formula & system & theory & remark & result \\
\hline
an As vacancy near the interface of Al2O3 on In0.5Ga0.5As(110) & 3.1 Å into the In0.5Ga0.5As from interface 1, the upper (110) face of In0.5Ga0.5As against Al2O3, at a site bonded to 2 Ga + 2 In & HISS & one site in one model; one charge is only metastable; not converged with the cell's size; the same calculation in HSE06 missed its lab check & defect transition level (+3/+1) above EV of In₀.₅Ga₀.₅As -0.04 eV; defect transition level (+2/+1) above EV of In₀.₅Ga₀.₅As -0.19 eV \\
near-interface H_i at the InP(001)/pseudomorphic In₀.₅Ga₀.₅As interface & 3.1 Å from interface 1 on the In₀.₅Ga₀.₅As side, binds 1 As when charged +1 and 1 Ga when charged -1 & HSE06 & one site in one model; one charge is only metastable; this method missed its lab check & defect transition level (+1/0) above EV of In₀.₅Ga₀.₅As 1.10 eV; EC − Et (+1/0, In₀.₅Ga₀.₅As) -0.59 eV; defect transition level (+1/0) above EV of InP 1.57 eV; EC − Et (+1/0, InP) -0.25 eV; defect transition level (+1/-1) above EV of In₀.₅Ga₀.₅As 0.75 eV; EC − Et (+1/-1, In₀.₅Ga₀.₅As) -0.23 eV \\